Compound, System, Theory, Remark, "Initial-state Ga 1s core-electron binding energy (CEBE) relative to the mean of all Ga atoms, averaged across the 12 with bonds to 4 O [eV]", "Initial-state Ga 1s core-electron binding energy (CEBE) relative to the mean of all Ga atoms, averaged across the 10 with bonds to 5 O [eV]"
a-InGaO (In:Ga = 2:1), "24 Ga atoms, quenched structure 3, no defects", r2SCAN meta-GGA, not checked against measurements; a learned potential made the glass, 0.11, -0.03